At the DFT-PBEsol level, Ag(111)-supported Sn5 cluster (lowest-energy structure found, unreacted with the surface) (remark: the same calculation in r2SCAN+rVV10 missed its lab check; the program warned about an electronic state) shows a cohesive energy per atom of the adsorbed cluster, including its bonding to the surface, vs. free atoms (positive = bound) of 3.80 eV.
At the DFT-PBEsol level, Nb_5/Ge(100)-p(2×2), clean, asymmetric dimers (lowest-energy structure found, unreacted with the surface) (remark: the same calculation in r2SCAN+rVV10 missed its lab check; an atom lies within the surface; rests on an intact structure that is metastable against reacting with the surface; the program warned about an electronic state) shows a cohesive energy per atom of the adsorbed cluster, including its bonding to the surface, vs. free atoms (positive = bound) of 6.75 eV.
At the DFT-PBEsol level, a cluster of 6 Pt atoms on the bare RuO₂(110) surface (lowest-energy structure found, unreacted with the surface) (remark: the same calculation in r2SCAN+rVV10 missed its lab check; the program warned about an electronic state; the slab's magnetism may be an artefact) shows a cohesive energy per atom of the adsorbed cluster, including its bonding to the surface, vs. free atoms (positive = bound) of 5.17 eV.
According to r²SCAN+rVV10, a 4-atom Pd cluster on the β-Si₃N₄(101̄0) surface with NH₂ and NH groups at 4.5 and 4.5 per nm², respectively (lowest-energy structure found, unreacted with the surface) (remark: this method missed its lab check) has a cohesive energy per atom of the adsorbed cluster, including its bonding to the surface, vs. free atoms (positive = bound) of 2.69 eV and a dissociation energy into adsorbed 2-atom and 2-atom clusters of 2.22 eV.
At the rev-vdW-DF2 level, a 5-atom Nb cluster on CH₃-terminated Si(111), with one CH₃ per top-layer Si atom (lowest-energy structure found, unreacted with the surface) (remark: the same calculation in r2SCAN+rVV10 missed its lab check; may include a change of the surface itself; rests on an intact structure that is metastable against reacting with the surface; the program warned about an electronic state; a cluster changed between flat and heaped in this method; the flat form isn't level) shows a cohesive energy per atom of the adsorbed cluster, including its bonding to the surface, vs. free atoms (positive = bound) of 4.34 eV.